3C polytype of SiC (F-43m) in which antimony substitutes for 1.56% of the carbon atoms (7.6×10²⁰ dopants per cm³), periodic neutral impurities, r2SCAN lattice of the undoped host, spin-orbit coupling neglected / HSE06 on r2SCAN geometries (remark: not checked against measurements; the valence band edge is ill-defined) / computed mean energy of the Sb p level in the gap (above the valence band edge) 0.29 eV / computed bottom of the Sb p level in the gap (above the valence band edge) 0.27 eV / computed top of the Sb p level in the gap (above the valence band edge) 0.36 eV / occupancy of the Sb p level in the band gap 100 % / share on Sb of the Sb p level in the gap 28 %
F-loss channel forming C<sub>6</sub>F<sub>5</sub>⁻ in DEA to gaseous C<sub>6</sub>F<sub>6</sub>, parent molecule: hexafluorobenzene / PBE0-D3(BJ)//ωB97X-D3(BJ) (remark: not checked against measurements) / thermochemical onset at 0 K 2.16 eV